With DD-PBE0 on HSE06 geometries, we obtain for Ru on In's site in bixbyite In2O3 [Ia-3] (charge +1, spin 1, on the In site with 6 O at a mean 2.18 Å, about Ci symmetry, nucleus: In with 6 O at 2.12 to 2.22 Å, 3.83 Å from the atom with the most spin, mean of 2 alike) (remark: the isotropic part lacks core polarization) a ¹¹⁵In isotropic hyperfine constant of 3.93 MHz and an axial hyperfine parameter b for indium-115 (with A∥ = a + 2b) of 0.41 MHz.

With PBEsol on HSE06 geometries, we obtain for Na_In in cubic InP [F-43m, cubic] (charge -1, spin 1/2, about C3v symmetry, nucleus: In with 4 P at 2.50 to 2.58 Å, 5.17 Å from the atom with the most spin, mean of 6 alike) (remark: the isotropic part lacks core polarization) a ¹¹⁵In isotropic hyperfine constant of -7.85 MHz and an axial hyperfine parameter b for indium-115 (with A∥ = a + 2b) of -0.25 MHz.